Computed values

* triclinic sodium scandium niobium oxide Na26ScNb7O32 in P1: r²SCAN deinsertion voltage for the most easily removed sodium atom 0.64 V, effective volume of the most weakly bound Na atom 14.0 Å^3, binding energy of the most easily removed Na atom 0.64 eV, M_tot(cell with one Na atom removed) − M_tot(pristine cell) 1 Bohr magnetons, potential at which sodium deinsertion begins 0.64 V